DFT results

Task: estimate the rev-vdW-DF2 result for a 6-atom Ir cluster on monolayer MoS2 (lowest form found, unreacted with the surface) (remark: the same calculation in r2SCAN+rVV10 missed its lab check; rests on an intact structure that is metastable against reacting with the surface).
Answer: energy to split into adsorbed clusters of 4 and 2 atoms 3.46 eV and energy to split into adsorbed clusters of 3 and 3 atoms 3.87 eV

Task: estimate the PBEsol result for Au6/Mo(110) (minimum-energy configuration found, non-reacted with the surface) (remark: the same calculation in r2SCAN+rVV10 missed its lab check; a larger cell may hold a lower, longer shape).
Answer: energy to split into adsorbed clusters of 4 and 2 atoms 0.32 eV

Task: estimate the PBEsol result for 6-atom Ir nucleus on Ir(111) (homoepitaxy) (minimum-energy configuration found, non-reacted with the surface) (remark: the same calculation in r2SCAN+rVV10 missed its lab check; a larger cell may hold a lower, longer shape).
Answer: energy to split into adsorbed clusters of 4 and 2 atoms 2.60 eV

Q: What does PBEsol give for a 6-atom Rh cluster on bare β-Mo2N(001) (lowest form found, unreacted with the surface) (remark: the same calculation in r2SCAN+rVV10 missed its lab check; rests on an intact structure that is metastable against reacting with the surface; the flat form isn't level)?
A: The energy to split into adsorbed clusters of 4 and 2 atoms is 0.65 eV and the energy to split into adsorbed clusters of 3 and 3 atoms is 0.68 eV.